Calculated properties

scandium and tantalum co-doped tetragonal-phase ZrO2 (P42/nmc), at 6.25% and 6.25% of cation sites, respectively, stress-free, one quasi-random Zr28Sc2Ta2O64 cell; PBEsol (remark: the same calculation in r2SCAN+rVV10 missed its lab check); tr(ε^S)/3 (static, relative) 56.7; smallest principal component of the clamped static dielectric tensor 20.0; median principal value of the static relative permittivity tensor, constant strain 70.7; maximum principal value of the clamped static dielectric tensor (constant strain) 79.4
a-Si3N4 with 4.3 NH2/nm² and 4.3 NH/nm², reaction [C2H3O2]* + MoCl5 → Cl* + [C2H3O2]MoCl4 at a full inhibitor layer of acetic acid (bound by AcOH + NH2* → C2H3O2* + NH3; 4.3 per nm²), 1.16 nm² cell, gas at 10 Pa; transition-state theory on rev-vdW-DF2//r2SCAN+rVV10 (remark: not checked against measurements; an unconfirmed saddle; its edge-sharing tetrahedra may be unusually reactive; one patch of a glass that a learned potential made; the slab has a lower form; with estimated vibrations); log10[k(400 °C)/s⁻¹] for the adsorbed precursor state reacting -1.6
MoO2Cl2 on Ir(111) bearing a (2×2) quarter layer of O at fcc sites, coverage 0.98 per nm², intact; r2SCAN+rVV10 (remark: a bond of the surface opens); adsorption-induced deformation energy of the surface 2.25 eV; ΔE_def of the adsorbate 2.62 eV; interaction energy (E_int) of the distorted fragments, adsorbate and surface -7.58 eV; adsorption energy contribution from nonlocal vdW correlation -0.73 eV; ΔZPE_ads 0.04 eV; harmonic wavenumber of the highest-frequency adsorbate mode 1009 cm⁻¹
cubic SiC (3C, F-43m) doped with 4.5×10²⁰ cm⁻³ Bi (0.926% of the C sites), periodic array of neutral dopants, at the undoped r2SCAN lattice, no spin-orbit coupling; LAK on r2SCAN geometries (remark: not checked against measurements); ΔE_C on doping (host-core aligned) -0.080 eV; remaining spectral weight at the bottom of the conduction band 97 %; Bi contribution to the conduction band minimum 1.5 %